Computed values

## NbMoS3Se [Pm], sheet, 4 layers
rVV10 results
density of states N(E) averaged over approximately EF ± 0.2 eV: 0.622 states/eV per atom

## Ti₅Ru₄Pd [P4/mmm, tetragonal]
rev-vdW-DF2 results
density of states N(E) averaged over approximately EF ± 0.2 eV: 0.715 states/eV per atom

## ZrNb₂C₂, film, in (100) orientation,, thickness t ≈ 10 Å (ordered-cell indices), Ge substitution at the outermost C sites
v2-sregTM results
density of states N(E) averaged over approximately EF ± 0.2 eV: 0.594 states/eV per atom

## Pt₅Al(100) surface [C2/m, monoclinic], 22.9 Å thick film
DFT-PBEsol results
density of states N(E) averaged over approximately EF ± 0.2 eV: 0.818 states/eV per atom

## niobium disulfide [P6̄m2, hexagonal], freestanding sheet, 4 monolayers
v2-sregTM results
density of states N(E) averaged over approximately EF ± 0.2 eV: 0.923 states/eV per atom

## iron diantimonide(010) surface [Pnnm, orthorhombic], 16.1 Å thick film
r2SCAN+rVV10 results
density of states N(E) averaged over approximately EF ± 0.2 eV: 0.543 states/eV per atom
near-EF spin polarization: -30.87 %
maximum site-projected spin moment: 2.406 μ_B

## IrCo₂NiGa₄ [R3̄m, rhombohedral]
vdW-DF-C09 results
density of states N(E) averaged over approximately EF ± 0.2 eV: 0.541 states/eV per atom
near-EF spin polarization: -22.99 %
maximum site-projected spin moment: 0.495 μ_B

## YbZnSn(101̄0) surface [P6₃mc, hexagonal], 8.0 Å thick film
DFT-HSE06 results
remark: doubtful
density of states N(E) averaged over approximately EF ± 0.2 eV: 0.555 states/eV per atom